First-principles data

When TaCl4⁺ → TaCl3⁺ + Cl (gas phase) is calculated with ωB97M-V//ωB97X-D3(BJ) (remark: not checked against measurements), the dissociation energy at 0 K is 4.71 eV. When Cl_O in amorphous In-Ga-Zn-O (In:Ga:Zn = 1:4:1) (parent site O, CN = 3: Ga (1.82 Å), Zn (1.96 Å), In (2.08 Å)) is calculated with DD-PBE0 (remark: a learned potential made the glass; not checked against measurements; one site in one model), the reaction energy of filling the O vacancy (negative if favourable) (from ½Cl2, charge 0 when empty and +1 when filled, Fermi level at the conduction band minimum) is -0.75 eV and the reaction energy of filling the O vacancy (negative if favourable) (from ½Cl2, charge +2 when empty and +1 when filled, Fermi level at the conduction band minimum) is -3.39 eV. We ran RPBE + a Boltzmann size-effect model on ZrSi2-type hafnium disilicide (monocrystalline, zero surface specularity, mean over crystallographic orientations) (remark: not checked against measurements; its bulk resistivity comes from a calculation that missed its lab check) and found that its square-wire resistivity at 295 K (5 nm wide) is 75.5 μΩ cm, its square-wire resistivity at 295 K (10 nm wide) is 49.1 μΩ cm, its square-wire resistivity at 295 K (20 nm wide) is 35.7 μΩ cm and its square-wire resistivity at 295 K (50 nm wide) is 27.8 μΩ cm. We ran r2SCAN+rVV10//rev-vdW-DF2 on SiH2Cl2* → SiHCl2* + H* on Si-terminated C54-TiSi2(111) with preadsorbed N(CH3)2 at 3.7 nm⁻² (1.36 nm² surface supercell) (remark: the same calculation in rev-vdW-DF2 missed its lab check on clean surfaces' barriers; the layer rearranges into a higher form than its reference, and a lower one may exist) and found that its reverse activation barrier from the separately adsorbed products is 0.92 eV and its energy of the transition state relative to the gas-phase reactant is 0.08 eV. We ran HSE06 on an Y_i center in diamond cubic silicon (Fd-3m, no. 227) (charge 0, spin 3/2, about Td symmetry, nucleus: Si with 4 Si at 2.30 to 2.35 Å, 4.86 Å from the atom with the most spin, mean of 4 alike) (remark: the ground state is unsure; probably depends on the cell's size; the isotropic part lacks core polarization) and found that its isotropic ²⁹Si hyperfine coupling a is -6.41 MHz and its axial ²⁹Si hyperfine coupling b (A∥ = a + 2b) is 0.15 MHz. When the N + Pd system (two neutral atoms in free space) (pair energy minus the sum of the isolated-atom energies, lowest state found) is calculated with scalar-relativistic Hartree-Fock (remark: not checked against measurements), the interaction energy (0.45 Å apart) is 890.5 eV, the interaction energy (0.5 Å apart) is 662.5 eV, the interaction energy (0.6 Å apart) is 363.9 eV, the interaction energy (0.7 Å apart) is 199.1 eV, the interaction energy (0.8 Å apart) is 111.4 eV and the interaction energy (0.9 Å apart) is 64.35 eV. When lone Sb atom on a substrate-free pristine GaSe single layer is calculated with HSE06+rVV10 on r2SCAN+rVV10 geometries (remark: not checked against measurements; assumes that the spin changes freely), the barrier to pass through the sheet from where it lands is 1.05 eV. We ran ωB97M-V//r2SCAN+rVV10 on CF4 adsorbed on amorphous Al2O3 with 7.2 F per nm² (non-dissociative adsorption, θ = 0.90 nm⁻²) (remark: not checked against measurements; one small patch, and a learned potential made the glass; the surface is metastable, as it has a lower form) and found that its adsorption energy (negative if bound) is -0.39 eV.